DFT results

According to r²SCAN+rVV10 and r²SCAN, SiTe [Cm] has an electron polaron coupling constant α of 0.273, an electron polaron stabilization energy of 5.6 meV, an electron-polaron mass m_pol of 0.44 m_e, a Fröhlich α (holes) of 0.282, an E_b (hole polaron) of 6.0 meV and a hole polaron effective mass of 0.45 m_e.
At the r²SCAN+rVV10 level, SrRbCl3 [Pnma] shows a constant-volume specific heat capacity at 298 K of 0.432 J g⁻¹ K⁻¹.
According to DFT (r2SCAN), ThK5F9 [Cmc2_1] has a single-axis rms displacement u_rms (K, 0 K) of 0.063 Å, a single-axis rms displacement u_rms (Th, 0 K) of 0.032 Å and a single-axis rms displacement u_rms (F, 0 K) of 0.075 Å.
According to DFT (r2SCAN), ZnCdGe2P4 [I-4] has a vibrational free energy F_vib at T = 50 K of 43 meV per atom, a vibrational free energy F_vib at T = 100 K of 40 meV per atom, a vibrational free energy F_vib at T = 200 K of 25 meV per atom, a vibrational free energy F_vib at T = 298 K of 0.0 meV per atom, a vibrational free energy F_vib at T = 600 K of -116 meV per atom and a vibrational free energy F_vib at T = 1000 K of -327 meV per atom.
According to DFT (r2SCAN), Co4ZnMgS8 [F-43m] has a powder d_eff of 13.9 pm/V, a largest second-harmonic generation d coefficient for all-parallel polarisations of 18.9 pm/V, an index of refraction of 3.368 and a Miller's rule coefficient Δ of 0.013 pm/V.
At the DFT (r2SCAN) level, Mo3W [R-3m] shows an rms Fermi velocity of 0.90 ×10⁶ m/s, an ω_log of 22 meV, a root-mean-square phonon energy ħω_2 weighted by electron–phonon coupling of 24 meV, an EPC constant λ × second moment of the phonon energy ⟨ω²⟩ of 210 meV², a phonon energy at 50% of the integrated e-ph coupling strength λ of 23 meV and a highest phonon energy ħω_max of 34 meV.
At the DFT (r2SCAN) level, zincblende BePo shows a largest phonon frequency in the Brillouin zone of 503 cm⁻¹, a frequency of the uppermost LO branch as q → 0 of 459 cm⁻¹, a mean phonon frequency of 247 cm⁻¹, a T_D derived from the average phonon frequency of 474 K, a largest frequency gap in the phonon band structure of 260 cm⁻¹ and a zero-point energy correction of 46.0 meV per atom.
At the r²SCAN+rVV10 and HSE06 level, C8H20Br2CoO6 [P-1] shows a strongest IR peak position of 3415 cm⁻¹, an IR intensity of the most intense mode of 3370 km/mol, an IR intensity summed over all modes of 10328 km/mol and a highest LO frequency of the IR-active modes of 3444 cm⁻¹.
According to r²SCAN and r²SCAN+rVV10, AsS5F [P1] (remark: signs depend on the cell's orientation) has a r31 (electronic contribution) of -2.80 pm/V, a r53 (electronic contribution) of -1.89 pm/V, a r51 (electronic contribution) of -1.60 pm/V, a r33 (electronic contribution) of -0.51 pm/V, a r32 (electronic contribution) of -0.63 pm/V and a r13 (electronic contribution) of -1.03 pm/V.
At the DFT (r2SCAN) level, BiCaO3 [R3] shows a computed electronic band gap of 2.02 eV.
According to DFT (r2SCAN), orthorhombic ZnSiN2 [Pna2_1] has a Fröhlich polaron binding energy E_p (hole) of 161 meV and an electron Fröhlich polaron binding energy of 69 meV.
According to r²SCAN + spin-orbit coupling, valence-band holes in Li2VO6P [Pna2_1] (remark: The holes are so heavy that they may hop rather than move in bands, which the calculation assumes) has a peak thermoelectric power factor per relaxation time at room temperature of 8.7 ×10¹⁰ W/(m K² s), a peak thermoelectric power factor per relaxation time at 600 K of 8.9 ×10¹⁰ W/(m K² s) and a peak thermoelectric power factor per relaxation time at 900 K of 9.3 ×10¹⁰ W/(m K² s).
According to DFT (r2SCAN), ZnK2Si2O6 [C222_1] has a heat of formation of -2.58 eV per atom.
At the DFT (r2SCAN) level, ZnMgS2 [P-4m2] shows a pressure coefficient dω/dp of the highest optical phonon of 8.6 cm-1/GPa, a mode Grüneisen parameter γ of the highest optical phonon of 1.67, a minimum mode Grüneisen parameter γ_min (ω ≥ 50 cm-1) of -1.1 and a K_0 of 68 GPa.
According to r²SCAN+U, Fe2SrO4 [P2_1/m] (600 K) has a frequency at 50% cumulative lattice thermal conductivity of 66 cm⁻¹ and a frequency at 90% cumulative lattice thermal conductivity of 216 cm⁻¹.
At the DFT (r2SCAN) level, InCu2BSe4 [I-4] (600 K) shows a frequency at 50% cumulative lattice thermal conductivity of 33 cm⁻¹ and a frequency at 90% cumulative lattice thermal conductivity of 69 cm⁻¹.